{"formula": "ordered Sn0.125Si0.875", "sg": "P3m1", "xc": "r2SCAN meta-GGA", "electronic DOS in a window of about ±0.4 eV centered on the Fermi energy [states/eV per atom]": 0.066}
{"formula": "RhRu2", "sg": "Cmcm", "xc": "GGA-PBEsol", "lattice parameter along the a axis [angstrom]": 8.077, "b lattice parameter [angstrom]": 4.662, "lattice parameter c [angstrom]": 4.267, "D_calc [g/cm³]": 12.61, "average nearest-neighbor distance ⟨dNN⟩ [angstrom]": 2.637, "minimum nearest-neighbour distance [angstrom]": 2.634}
{"formula": "ordered GaP0.5As0.5(11-20)", "sg": "P3m1", "case": "3.9 Å film", "xc": "PBE+D3(BJ)", "CBM depth below vacuum [eV]": 3.76}
{"formula": "TaNb2CN2", "sg": "P3m1", "case": "B substituting for C, 1 in 4", "xc": "GGA-PBE", "electronic DOS in a window of about ±0.4 eV centered on the Fermi energy [states/eV per atom]": 0.454}
{"formula": "rock-salt HfN", "sg": "Fm-3m", "xc": "GGA-PBE", "lattice parameter along the a axis [angstrom]": 4.548, "D_calc [g/cm³]": 13.59, "average nearest-neighbor distance ⟨dNN⟩ [angstrom]": 2.274, "avg. distance from Hf to its 6 NNs [angstrom]": 2.274, "measured": "a = 4.512 Å (cubic, 298 K, X-ray diffraction), density 13.6 g/cm³ (NaCl type)"}
{"formula": "IrSi", "sg": "P213", "case": "Mn substituting for Ir, 1 in 16", "xc": "GGA-PBEsol", "remark": "doubtful: the moment doesn't fit the electron count, so bands are partly filled on this k-mesh", "total spin magnetic moment of the cell [μB]": 1.546, "highest spin moment of any atom [μB]": 1.188}
{"formula": "Y2Sc3N5", "sg": "C2/m", "case": "Ti substituting for Sc (site 1 of 2), 1 in 9", "xc": "GGA-PBEsol", "remark": "doubtful", "substitution energy E_sub [eV]": 0.19}
{"formula": "Sn2ZrGeO8", "sg": "I-4", "xc": "HSE06@PBE", "calculated largest energy gap near the Fermi level [eV]": 3.493, "calculated HOMO-LUMO energy gap ΔEHL [eV]": 3.493}
{"formula": "MoCSi", "sg": "I4mm", "case": "arsenic incorporated on the carbon sublattice (As_C), 1 in 9", "xc": "r²SCAN+SOC", "remark": "doubtful: it includes the strain energy of another functional's geometry", "substitution energy E_sub [eV]": -1.93}
{"formula": "TaNbC2", "sg": "C2/m", "case": "(100) surface, 6.3 Å film", "xc": "GGA-PBEsol", "average nearest-neighbor distance ⟨dNN⟩ [angstrom]": 2.115, "vertical distance between the film's topmost and bottommost nuclei [angstrom]": 4.728, "minimum nearest-neighbour distance [angstrom]": 2.063}
{"formula": "NiCo2Si6(100)", "sg": "I4/mmm", "case": "5.7 Å film", "xc": "GGA-PBE", "surface energy σ [J/m^2]": 1.62}
{"formula": "beta-trisilicon tetranitride(0001)", "case": "5.8 Å film", "xc": "GGA-PBEsol", "CBM depth below vacuum [eV]": 3.90, "measured": "Si3N4 (amorphous): electron affinity 2.1 eV"}
{"formula": "ordered Mg0.25Zn0.75O", "sg": "R3m", "xc": "SevenNet-0 (machine-learned potential)", "cell volume per atom [Å3/atom]": 12.4}
{"formula": "NiPdGeSi", "sg": "Pm", "case": "neutral vacant nickel site (Va_Ni) (site 2 of 2), 32-atom cell", "xc": "GGA-PBEsol", "electronic DOS in a window of about ±0.4 eV centered on the Fermi energy [states/eV per atom]": 0.290}
{"formula": "Al6Re", "sg": "Cmcm", "xc": "GGA-PBE", "lattice parameter along the a axis [angstrom]": 7.632, "b lattice parameter [angstrom]": 6.629, "lattice parameter c [angstrom]": 9.061}
{"formula": "Al3GaAs2SbP", "sg": "Pm", "case": "neutral gallium antisite on the phosphorus site (Ga_P), 32-atom cell", "xc": "GGA-PBEsol", "mean radial displacement of the defect's first coordination shell (positive outward) [angstrom]": 0.054, "maximum displacement of a host atom from its unrelaxed position [angstrom]": 0.201}
{"formula": "GaB2As3", "sg": "Cm", "case": "neutral As-on-Ga antisite, 30-atom cell", "xc": "HSE06@PBE", "calculated largest energy gap near the Fermi level [eV]": 0.464, "calculated HOMO-LUMO energy gap ΔEHL [eV]": 0.464}
{"formula": "TlCu2Se2(101)", "sg": "I4/mmm", "case": "7.3 Å film", "xc": "GGA-PBEsol", "electronic DOS in a window of about ±0.2 eV centered on the Fermi energy [states/eV per atom]": 0.388}
{"formula": "Mn3CoPt2Ni2", "sg": "C2/m", "xc": "revPBE", "net spin moment [μ_B/atom]": 1.66}
{"formula": "dicesium trisulfide(100)", "sg": "Cmc2_1", "case": "7.8 Å film", "xc": "vdW-DF-C09", "remark": "doubtful: it includes the strain energy of another functional's geometry", "surface energy σ [J/m^2]": 0.33}
{"formula": "Cs3As2I9", "sg": "P-3m1", "xc": "LAK", "remark": "doubtful", "mh* (harmonic average over directions) [mₑ]": 1.257}
{"formula": "AlIn2PAs2(010)", "sg": "Cm", "case": "4.1 Å film", "xc": "PBE+D3(BJ)", "ionisation energy [eV]": 5.33}
{"formula": "NiPtSi2(010)", "sg": "Pmn2_1", "case": "10.7 Å film", "xc": "GGA-PBEsol", "electron work function [eV]": 4.93}
{"formula": "ordered Ge1.5Si1.5N4", "sg": "R3", "xc": "HSE06@PBE", "calculated largest energy gap near the Fermi level [eV]": 4.606, "calculated HOMO-LUMO energy gap ΔEHL [eV]": 4.606}